DFT results

## As2SeSBr2 (space group Pm)
r2SCAN+D3(BJ) results
E_mix (ref. AsSBr and AsSeBr, both P21/m): 2.576 meV atom⁻¹

## Mg4LaZn8 (space group C2/m)
r2SCAN+SOC results
density of states N(E) averaged over approximately E_F ± 0.4 eV: 0.274 states/eV per atom

## YbZn2As2 (space group P-3m1, no. 164), (11-20) facet, 6.2 Å film
HISS results
E_vac − E_CBM: 3.42 eV

## MnFe3Co2 (space group Cmmm, no. 65), (100) facet, 7.9 Å film
r2SCAN results
magnetization M: 2.63 μB per atom

## Co2Ag2Cu3 (space group C2/m, no. 12)
MACE-MPA-0 (machine-learned potential) results
volume per atom: 13.6 Å3/atom

## In2Ga2P3As (space group P3m1, no. 156), (11-20) facet, 10.1 Å film
PBEsol results
E_vac − E_CBM: 3.91 eV

## Ga6AlP7 (space group R3m, no. 160), As_P (site 3 of 7), 1 in 21
r2SCAN results
cell length a: 3.865 Å
c: 66.26 Å
⟨d⟩ from the doped site to its 4 NNs: 2.426 Å
volume change per atom: 0.544 %

## Cu2Ti3O8 (space group C2/m, no. 12), Vac_Ti× (site 2 of 2), 26-atom cell, from the pure elements
HSE06 results
remark: not the ground state; doubtful: it includes the strain energy of another functional's geometry
ΔE_f: 16.05 eV

## RhMn3Te8 (space group R-3m, no. 166), free-standing 2D crystal, 1 layer
r2SCAN results
remark: doubtful
spin polarisation of the electronic states near the Fermi level: 47.72 %

## WAlO4 (space group P21/c)
HSE06 results
calculated band-gap energy: 0.00 eV

## Sc4SbTeS2 (space group P2/m, no. 10)
r2SCAN-L results
volume per atom: 21.2 Å3/atom

## Mg3Ag3Zn2 (space group P-1, no. 2)
PBEsol results
cell length a: 3.543 Å
unit-cell parameter b: 4.343 Å
c: 9.170 Å

## HfTiSSe3 (space group Pm, no. 6), free-standing 2D crystal, 3 layers
HSE06+D3(BJ) results
calculated band-gap energy: 0.56 eV

## PtSnS (space group Pca21, no. 29), (100) facet, 12.2 Å film
HSE12 results
IP: 5.09 eV

## Be2H3BO5 (space group P1), neutral H vacancy (site 1 of 3), 33-atom cell
rVV10 results
remark: doubtful: the result may have an error that comes from the set-up or the analysis
highest spin magnetic moment among all atomic sites: 0.249 Bohr magnetons

## CoPt2Al4 (space group R-3m, no. 166), (0001) facet, 6.8 Å film
r2SCAN results
specific surface energy: 1.55 J m-2

## Sc4SnC2Se (space group P-6m2)
r2SCAN results
formation enthalpy: -1.12 eV per atom

## PbO (space group P63mc, no. 186), Sb_Pb (site 2 of 2), 1 in 16
TM results
remark: doubtful: it includes the strain energy of another functional's geometry
substitution energy E_sub: 0.28 eV

## CsMgTlCl6 (space group P312, no. 149), (11-20) facet, 6.6 Å film
HLE16 results
IP: 8.61 eV

## Sr2Pt2Al3 (space group C2/m, no. 12)
HSE06 results
volume per atom: 22.3 Å3/atom

## PdBiTe (space group P213, no. 198), (001) facet, 6.6 Å film
r2SCAN results
average nearest-neighbor distance: 2.685 Å
height difference between the highest and lowest nuclei in the film: 5.835 Å
shortest interatomic distance: 2.604 Å

## Pd
LDA results
density of states N(E) averaged over approximately E_F ± 0.2 eV: 2.269 states/eV per atom
mean carrier speed at the Fermi energy: 2.900 10⁵ m/s

## MoIr2Al (space group P4/mmm, no. 123)
SG4 results
density of states N(E) averaged over approximately E_F ± 0.4 eV: 0.379 states/eV per atom

## BaSrRhO3 (space group C2/m, no. 12), (100) facet, 13.0 Å film
MACE-MPA-0 (machine-learned potential) results
specific surface energy: 0.51 J m-2

## TaNb4VN6 (space group R3, no. 146), Fe_V, 1 in 4
r2SCAN results
substitution energy E_sub: 2.16 eV

## Hf2V3Rh (space group R-3m)
r2SCAN results
cell length a: 5.134 Å
c: 12.71 Å

## L21 NbCo2Al, (110) facet, 4.2 Å film
r2SCAN results
remark: doubtful: it includes the strain energy of another functional's geometry
specific surface energy: 2.54 J m-2

## In7FeP8 (space group P-4m2, no. 115), far pair
HSE06 results
closest separation of the Fe atom pair: 5.831 Å

## MoPt4 (space group C2/m, no. 12)
r2SCAN+rVV10 results
density of states N(E) averaged over approximately E_F ± 0.4 eV: 0.858 states/eV per atom

## MnAlB (space group C2/m, no. 12), (010) facet, 7.3 Å film
PBEsol results
specific surface energy: 2.68 J m-2

## Bi2SbGaTe6 (space group Pm)
PBEsol results
density of states N(E) averaged over approximately E_F ± 0.2 eV: 0.119 states/eV per atom

## FeSeS (space group P21/c, no. 14), (010) facet, 8.3 Å film
HSE06 results
average nearest-neighbor distance: 2.252 Å
height difference between the highest and lowest nuclei in the film: 7.126 Å
shortest interatomic distance: 2.211 Å